First-principles data

Task: estimate the HSE06 result for the Ge(Al)–Va(Al) center in wurtzite aluminium nitride (P63mc) (charge 0, spin 1, about C1 symmetry, nucleus: N with 3 Al at 1.87 to 1.88 Å, with the most spin).
Answer: nitrogen-14 hyperfine interaction tensor eigenvalue closest to zero -3.17 MHz, ¹⁴N principal hyperfine coupling constant (middle by magnitude) -3.42 MHz, largest-magnitude principal component of the nitrogen-14 hyperfine interaction 51.7 MHz and core-polarization contribution to the ¹⁴N isotropic hyperfine coupling constant -18.2 MHz

Q: What does HSE06 give for the As(N)–B(Ga) center in wurtzite gallium mononitride (charge +1, spin 1/2, about Cs symmetry, nucleus: N with 4 Ga at 1.93 to 1.96 Å, 3.38 Å from the atom with the most spin, mean of 2 alike)?
A: The nitrogen-14 hyperfine interaction tensor eigenvalue closest to zero is 2.26 MHz, the ¹⁴N principal hyperfine coupling constant (middle by magnitude) is 2.26 MHz, the largest-magnitude principal component of the nitrogen-14 hyperfine interaction is 8.04 MHz and the core-polarization contribution to the ¹⁴N isotropic hyperfine coupling constant is -1.90 MHz.

Task: estimate the HSE06 result for the Al(B)–B(N) center in hexagonal boron nitride (at the measured lattice, charge +1, spin 1/2, about Cs symmetry, nucleus: N with 3 B at 1.45 to 1.47 Å, 2.41 Å from the atom with the most spin, mean of 2 alike).
Answer: nitrogen-14 hyperfine interaction tensor eigenvalue closest to zero 0.18 MHz, ¹⁴N principal hyperfine coupling constant (middle by magnitude) 0.34 MHz, largest-magnitude principal component of the nitrogen-14 hyperfine interaction 5.61 MHz and core-polarization contribution to the ¹⁴N isotropic hyperfine coupling constant -1.52 MHz